Calculated properties

When Ge₂LiNd (space group Pnma) is calculated with r²SCAN, the C44 is 54.5 GPa, the C55 is 39.8 GPa and the C66 is 62.8 GPa.
When Ba₂Ir₇O₁₈ (space group P1̄) is calculated with r²SCAN, the C44 is 88.7 GPa, the C55 is 68.2 GPa, the C66 is 76.0 GPa, the C14 is 12.5 GPa, the C15 is -26.3 GPa and the C16 is -7.3 GPa.